Computed values

MgBa3Te2O9 (space group P-3m1, #164) by DFT (r2SCAN) → bulk modulus 123 GPa
C6H20Cl2N4O4S (space group C2/c) by hybrid DFT (HSE06) → computed least direct gap 5.78 eV, computed band gap with spin-orbit coupling 5.75 eV